* Ba<sub>8</sub>SrAu<sub>4</sub> (C2/m): r²SCAN elastic constant C<sub>11</sub> 24.0 GPa, elastic constant C<sub>12</sub> 9.2 GPa, elastic constant C<sub>13</sub> 9.0 GPa, elastic constant C<sub>22</sub> 23.8 GPa, elastic constant C<sub>23</sub> 10.2 GPa, elastic constant C<sub>33</sub> 23.2 GPa
* La<sub>3</sub>PS<sub>6</sub> (Cmc2<sub>1</sub>): HSE06 calculated band gap 2.67 eV
* ordered InI<sub>0.75</sub>Cl<sub>0.25</sub> (Cmmm): r2SCAN+rVV10 shifted to the HSE06 gap refractive index along the a axis at 589 nm 3.08, b-axis refractive index at 589 nm 3.07, refractive index at 589 nm for light polarized along c 3.11
* BaFe(AsO<sub>4</sub>)<sub>2</sub> (C2/m): HSE06 calculated band gap 1.69 eV
* Rb6Zn2O5 (C2/m): r²SCAN conduction-band effective mass at 4° from [101] 0.37 m₀, b-axis electron effective mass 0.41 m₀, conduction-band effective mass at 3° from [10−1] 0.47 m₀
* HfTi<sub>2</sub>PtN (P4/mmm): r²SCAN calculated electronic band gap E<sub>g</sub> with SOC included 0.00 eV
* La<sub>2</sub>Rh<sub>3</sub>GaSi<sub>4</sub> (P-4m2): r²SCAN formation enthalpy -0.94 eV per atom
* Au2ZnSn (Pmmn): r²SCAN unscreened Drude plasma frequency ħω_p 6.90 eV, minimum principal-axis bare plasma energy ħω_p,min 6.19 eV, lowest-energy plasmon 11.71 eV, plasmonic figure of merit −ε′/ε″ at 633 nm 0.32, solar absorptance of an opaque sample 27 %, fraction of daylight transmitted by a 10-nm-thick film 18 %
* Ag14AuZn (Amm2): r²SCAN average atomic basin volume of silver from Bader analysis 17.1 Å³, average atomic basin volume of gold from Bader analysis 20.2 Å³, average atomic basin volume of zinc from Bader analysis 13.8 Å³
* Ti<sub>2</sub>NbBi (P4/mmm): r²SCAN real relative permittivity (n² − k²) at 633 nm -1.9, ε″(633 nm) 27
* LiBaLaTe<sub>3</sub> (Cmcm): r2SCAN+rVV10 shifted to the HSE06 gap calculated absorption onset energy minus bandgap 0.58 eV, direct-transition absorption onset at α = 10 × 10⁴ cm⁻¹ 3.04 eV, linear absorption coefficient (direct transitions, 589 nm) 0.14 per μm, η<sub>max</sub> of an ideal 0.5 μm thick solar cell (direct transitions only) 12.3 %
* Pb<sub>3</sub>Te<sub>2</sub>S (Immm): r2SCAN+rVV10 shifted to the HSE06 gap refractive index along the a axis at 589 nm 6.48, b-axis refractive index at 589 nm 5.97, refractive index at 589 nm for light polarized along c 6.62
* AmO<sub>2</sub> (Fm-3m): r²SCAN average atomic basin volume of americium from Bader analysis 15.1 Å³, average atomic basin volume of oxygen from Bader analysis 11.9 Å³
* Sc<sub>2</sub>ZnAl<sub>2</sub> (P4/mbm): r²SCAN mean Bader charge on scandium atoms 1.39 e, mean Bader charge on zinc atoms -1.58 e, mean Bader charge on aluminum atoms -0.60 e
* TiCrCu₄Al₂ (P4/mmm, no. 123): r²SCAN zz component of the Ti electric-field-gradient tensor in its principal axis system -0.93 ×10²¹ V/m², asymmetry parameter of the electric field gradient at Ti 0.00, abs(C<sub>Q</sub>) for Ti 5.56 MHz, highest nuclear quadrupole resonance frequency of titanium 1.19 MHz, zz component of the Cr electric-field-gradient tensor in its principal axis system -0.01 ×10²¹ V/m², zz component of the Cu electric-field-gradient tensor in its principal axis system -0.55 ×10²¹ V/m²
* SbH<sub>3</sub>F<sub>8</sub> (P2<sub>1</sub>): r2SCAN+rVV10 formation enthalpy -2.05 eV per atom
* MgAlF<sub>5</sub> (Immm): r2SCAN with spin–orbit coupling r²SCAN energy gap with spin-orbit interaction 7.92 eV
* Y5BSe4 (I4/m): r²SCAN elastic constant C<sub>11</sub> 159 GPa, elastic constant C<sub>12</sub> 41.1 GPa, elastic constant C<sub>13</sub> 26.3 GPa, elastic constant C<sub>33</sub> 205 GPa, elastic constant C<sub>44</sub> 40.9 GPa, elastic constant C<sub>66</sub> 49.6 GPa
* (NHXeSF<sub>5</sub>)(AsF<sub>6</sub>) (P-1): r2SCAN+rVV10 mean atomic volume 13.2 Å3/atom
* C<sub>4</sub>H<sub>8</sub>CuN<sub>4</sub>O<sub>8</sub> (C2/c): HSE06 calculated band gap 4.09 eV
* PtBi<sub>3</sub>Te (P2<sub>1</sub>/m): r2SCAN+rVV10 CIELAB lightness L* 82, CIELAB red-green coordinate a* 3, b* (CIELAB color) -2, CIELAB chroma 4
* YZrRuIr (P4mm): r²SCAN 5d-projected electron count per Ir site in the occupied bands 8.1, E<sub>F</sub>-referenced center of mass of the occupied Ir 5d partial DOS -3.06 eV
* Cu<sub>3</sub>Mn<sub>3</sub>O<sub>8</sub> (P4<sub>3</sub>2<sub>1</sub>2): r2SCAN+U mean Bader charge on copper atoms 1.00 e, mean Bader charge on manganese atoms 1.96 e, mean Bader charge on oxygen atoms -1.11 e
* NaScTe<sub>4</sub> (P4/nbm): r2SCAN+rVV10 mean atomic volume 28.7 Å3/atom